| Crystal | Space group | Case | Functional | Remark | Result |
|---|---|---|---|---|---|
| indium gallium aluminum antimonide InGa2AlSb4 | Pmm2 | ε_[100] = -1.5%, uniaxial | r2SCAN | - | longest distance from In to its first shell of neighbours 2.799 Å; mean transverse strain 0.352 % |
| WSTe | P-6m2 | - | LDA | doubtful: it includes the strain energy of another functional's geometry | energy of formation -0.5 eV/atom |